Calculated properties

Crystal	Symmetry	Case	Method	Result
Ta2HfC3	I4/mmm	-	DFT-PBEsol	density of states within about 0.2 eV of the Fermi level 0.284 states/eV per atom; shear modulus (Hill average) 223.8 GPa; Young's modulus (Hill average) 542.0 GPa; elastic constant C11 586.8 GPa; elastic constant C12 223.1 GPa; elastic constant C13 121.8 GPa
MoP	P-6m2	[1-100] axis strained uniaxially by +1.5%	DFT (r2SCAN)	density of states within about 0.2 eV of the Fermi level 0.388 states/eV per atom; mean Fermi velocity 6.196 10⁵ m/s; Drude plasma energy (mean over directions) 5.456 eV; resistivity times mean free path, ρλ (mean over directions) 11.31 10⁻¹⁶ Ω m²; energy relative to the unstrained cell 3.032 meV/atom; uniaxial stress, positive in tension 4.375 GPa
C2SiTa	R-3m	-	DFT-PBE	density of states within about 0.2 eV of the Fermi level 0.264 states/eV per atom; mean Fermi velocity 6.557 10⁵ m/s
PRh2	Fm-3m	-	DFT-PBE	density of states within about 0.2 eV of the Fermi level 0.321 states/eV per atom; mean Fermi velocity 8.510 10⁵ m/s
Zr2HfN3	P-3m1	-	DFT (r2SCAN)	density of states within about 0.2 eV of the Fermi level 0.301 states/eV per atom; shear modulus (Hill average) 162.3 GPa; Young's modulus (Hill average) 404.9 GPa; elastic constant C11 475.8 GPa; elastic constant C12 148.8 GPa; elastic constant C13 179.7 GPa
CMoW	R3m	-	DFT (r2SCAN)	density of states within about 0.2 eV of the Fermi level 0.457 states/eV per atom; mean Fermi velocity 6.094 10⁵ m/s; shear modulus (Hill average) 137.4 GPa; Young's modulus (Hill average) 360.2 GPa; elastic constant C11 516.9 GPa; elastic constant C12 184.5 GPa
C15 V2Zr	Fd-3m	with the lattice vectors of ZrMo2	PBE+rVV10L	density of states within about 0.2 eV of the Fermi level 2.635 states/eV per atom
CuAl3	I4/mmm	-	PW91+SOC	density of states within about 0.2 eV of the Fermi level 0.336 states/eV per atom; mean Fermi velocity 12.81 10⁵ m/s
CN2Ta2V	P3m1	-	DFT-PBE	density of states within about 0.2 eV of the Fermi level 0.494 states/eV per atom
Al2InP2Sb	P3m1	-	revTPSS	density of states within about 0.2 eV of the Fermi level 0.145 states/eV per atom
AuIn2	Fm-3m	-1% (001) biaxial strain	DFT (r2SCAN)	density of states within about 0.2 eV of the Fermi level 0.328 states/eV per atom; mean Fermi velocity 11.98 10⁵ m/s; mean in-plane stress, positive in tension -0.697 GPa
CdSb2Zn2	P-3m1	-	PW91	density of states within about 0.2 eV of the Fermi level 0.260 states/eV per atom